First-principles data

Compound, Space group, Theory, Superconducting critical temperature Tc from the isotropic Eliashberg equations [K]
Rh3TiH, Pm-3m, isotropic Eliashberg theory in PBEsol, 0.0
Li2PdSb, F-43m, isotropic Eliashberg theory in r2SCAN, 0.4
C14 Be2Re, -, isotropic Eliashberg theory in PBEsol, 0.9
ZnBeHf2B, Amm2, isotropic Eliashberg theory in PBEsol, 0.0
PtRa, P63/mmc, isotropic Eliashberg theory in PBEsol, 0.0
Tl2K, Imma, isotropic Eliashberg theory in PBEsol, 2.9
TlPdLa, P-62m, isotropic Eliashberg theory in PBEsol, 1.9
ZrHfN, P3m1, isotropic Eliashberg theory in PBEsol, 5.2